Simulation summary

formula	space group	system	theory	remark	result	expt.
FeB4	Pnnm	(010) surface, 7.9 Å film	DFT-LDA	doubtful	γ_surf 4.15 J m⁻²	-
hafnium titanium tin oxide Hf2TiSnO8	#71	-	SevenNet-0+D3(BJ) (machine-learned potential)	-	polycrystalline transverse sound velocity 3.423 km s⁻¹; Debye temperature derived from elastic moduli 497.4 K	-
Ga6PN5	Cm	-	SevenNet-l3i5 (machine-learned potential)	-	shear modulus (VRH average) 67.01 GPa; E_VRH 172.8 GPa; Poisson's ratio (Hill) 0.290; estimated Vickers hardness (empirical correlation) 10.12 GPa; v_L (polycrystal) 6.364 km s⁻¹; polycrystalline transverse sound velocity 3.463 km s⁻¹	-
rock-salt CaSe	Fm-3m	-	GGA-PBE	-	calculated bandgap 2.08 eV	band gap = 3.85 eV (NaCl type, single crystal, 2 K, indirect, X conduction band to Gamma valence band)
cesium thallium lead bromide Cs3TlPb4Br12	#6	-	GGA-PBE	-	mean nearest-neighbour (NN) distance of cesium for a coordination number of 9 3.842 Å; mean nearest-neighbour (NN) distance of thallium for a coordination number of 9 3.711 Å	-
Si7C	P-43m	Li substituting for Si (next to 1 C), 1 in 28	PET-MAD-S 1.6 (machine-learned potential)	-	substitutional energy 0.76 eV	-
SnP2S6	#146	atomically thin sheet, 1L	PBE+D3(BJ)	-	ΔH_f -0.33 eV per atom	-
Cd2AsPSe6	R3	sheet, 4 layers	rVV10	-	⟨d_NN⟩ 2.413 Å; distance between the outermost atomic planes 23.84 Å; mean interlayer d-spacing 6.725 Å	-
palladium platinum germanide Pd5PtGe3	#38	-	r²SCAN	-	electronic density of states near the Fermi level (within about 0.4 eV) 0.231 states/eV per atom; energy of mixing ΔE_mix (reference states: Pt2Ge and Pd2Ge, both in space group P-62m) -21.56 meV/atom	-
cobalt nickel silicide CoNi4Si10	#71	silver dopant on a nickel site (AgNi) (site 2 of 2), 1/8 substitution	AM05	doubtful: it includes the strain energy of another functional's geometry	substitutional energy 3.55 eV	-
ordered W0.6Mo0.4	#69	(010) surface plane, thickness t = 4.5 Å	vdW-DF2	-	electron work function 4.36 eV	-
pyrite-type MgTe2	Pa-3	(111) surface, 12.3 Å film	PBE+D3(BJ)	doubtful: it includes the strain energy of another functional's geometry	γ_surf 1.01 J m⁻²	-
lanthanum yttrium oxide LaYO3	#156	(11-20) surface plane, thickness t = 7.6 Å	r²SCAN	-	IP 4.34 eV	-
Fe-Co compound Fe2Co3	#139	-	MACE-MPA-0 (machine-learned potential)	-	cell volume per atom 11.6 A^3/atom	-
yttrium scandium indium nitride YScInN3	-	(010)-oriented slab, thickness: approx. 7 Å, indexing: ordered cell, substitution: Bi for outermost Y	r²SCAN	-	IP 3.80 eV	-
GeSb2Se2Te2	R3m	neutral Li interstitial, 28-atom cell, from the pure elements	rev-vdW-DF2	-	formation enthalpy -0.96 eV	-